First-principles data

1. TiBiH (space group P4/nmm, no. 129): r²SCAN+rVV10 theoretical band gap 0.00 eV
2. PdPtCuAg (space group R3m, no. 160): r²SCAN volume per atom 14.8 Å3/atom